Simulation summary

Compound & Case & Method & Remark & Result \\
\hline
adsorbed Mo monomer on compressively strained Cu(110) (3%, biaxial) & - & r2SCAN+rVV10 & this method missed its lab check on metal adatoms; one such structure, met by chance & E_ads (free-atom reference) after it has entered or rearranged the surface -3.301 eV \\
gaseous BCl3(OMe2) & name: trichloro(dimethyl ether)boron & ωB97M-V//ωB97X-D3(BJ) & not checked against measurements; spin-contaminated; not a one-electron transition, so may not be a spectrum's first strong band & anion vertical detachment energy (anion consists of loosely bound fragments) 5.73 eV \\
β-Si3N4 & palladium dopant on a silicon site, total spin moment of 2 μB in the 0 charge state and 3 μB in the -1 charge state & HISS & the spin is unsure & mass-weighted displacement ΔQ between charge states 0 and -1 1.79 amu^½ Å; max. atomic displacement, 0/-1 0.15 Å \\
amorphous indium gallium zinc oxide with an atomic ratio of In:Ga:Zn = 1:1:2 & Zn atom (neighbours O at 1.87, 1.90 and 1.93 Å; nearest metal Ga at 2.86 Å; 1.94 Å from the defect) at an O vacancy (charge +1; the missing O was bonded to 2 In and 2 Zn; nearest metals Zn at 1.9 Å, In at 2.0 Å, In at 2.5 Å, Zn at 3.0 Å and Ga at 3.4 Å) & LAK on r2SCAN geometries & a learned potential made the glass; this form is never the stable one in HSE06 & s-orbital spin population in the atom's PAW sphere 0.004 electrons; p component of the local spin magnetization in the PAW sphere 0.023 electrons; on-site d spin population (PAW sphere) 0.016 electrons \\
reaction Ru(cyclo[CH2CHCHCHCHCH])(cymene)* → Ru(cymene)* + cyclo[CH2CHCHCHCHCH]* on Ru(10-15) & cymene: p-cymene & harmonic transition-state theory on optB88-vdW//rev-vdW-DF2 & the same calculation in rev-vdW-DF2 missed its lab check on barriers & log10(k_f/s⁻¹) at 200 °C 9.6; log10(k_f/s⁻¹) at 300 °C 10.2; log10(k_f/s⁻¹) at 400 °C 10.6; log10(k_rev/s⁻¹) at 300 °C, per site at unit coverages 4.7 \\
clean RuAl(110) slab & surface Ru atom (bonded to 6 Al and 4 Ru, and to C of the adsorbate; 0.1 Å above the adsorbate-free surface's top heavy atom; one of 2 alike) beside intact adsorbed CF, surface coverage 1.00 nm⁻² & r2SCAN ΔSCF on r2SCAN+rVV10 geometries & its lab check passed, but had no case like this; at best metastable, as a reacted form is lower & ruthenium 3d5/2 core-electron binding energy shift (ΔCEBE) from the same level in the substrate 0.46 eV; Ru 3d5/2 CLS in the initial-state approximation, relative to the substrate peak 0.43 eV; final-state term of ΔE_B(Ru 3d5/2) relative to the substrate peak 0.03 eV \\
alpha-Al2O3 & magnesium dopant on an aluminum site & DD-RSH-CAM & a lower state may be missing; the carriers may be the host's own; a charge may not be stable; the host's gap may be too wide; this method missed its lab check & transition level (3+/+) above E_v 0.68 eV; transition level (3+/+) below E_c 9.30 eV; donor level (+/0) above E_v 1.58 eV; donor level (+/0) below E_c 8.40 eV \\
TiN (100), bare & reaction RuO4 → RuO3* + O* at a full inhibitor layer of pyrrole (bound by pyrrole → C4H4N* + ½ H2; 3.9 per nm²), less one molecule per cell,, simulation cell cross-section 1.78 nm² & optB88-vdW//r2SCAN+rVV10 & not checked against measurements; other bonds change too; the inhibitors move aside, over an unknown barrier & energy of the adsorbed products relative to the separated reactants -6.95 eV \\
gas-phase reaction WOCl3 → WOCl2 + Cl & - & ωB97M(2)//PBE0-D3(BJ) & a ground state's spin is unsure & reaction enthalpy at 298 K 365.4 kJ mol⁻¹ \\
surface decomposition of AlHF2* to AlHF* + F* on the Al termination of Al3Ta(110) & - & optB88-vdW//rev-vdW-DF2 & the same calculation in rev-vdW-DF2 missed its lab check; the top lies below the separated reactants or products & forward barrier E_a,fwd, referenced to the adsorbed reactant 0.69 eV; transition-state energy referenced to the vapor-phase reactant -1.40 eV \\
clean W(110) surface & etch step NF3(g) → F (on 1 W) + NF2 (on 1 W) (NF3 breaking its N-F bond), 1.13 nm^2 surface supercell & RPBE//r2SCAN+rVV10 & not checked against measurements & initial-state adsorption energy E_ads (negative values indicate binding) 0.23 eV; ΔE_rxn (separated reactants → product) -3.24 eV \\
aqueous cleavage of the Si-O bond of Si(CH3)-O at a corner of the cage Si4O6, whose other corners bear H (a cluster model of a low-k organosilicate) by water & in neat water with 3 additional explicit waters, direct route without adduct formation & ωB97M-V/SMD//B3LYP-D4 & this method missed its lab check & gas-phase electronic component of the free-energy barrier at 25 °C 73.9 kJ mol⁻¹; contribution of implicit solvation to the free energy of activation at 25 °C -37.3 kJ mol⁻¹; ZPE correction to the activation free energy at 25 °C -0.7 kJ mol⁻¹; thermal enthalpy contribution to ΔG‡ at 25 °C -2.9 kJ mol⁻¹; entropic barrier −TΔS‡ at 25 °C 51.6 kJ mol⁻¹ \\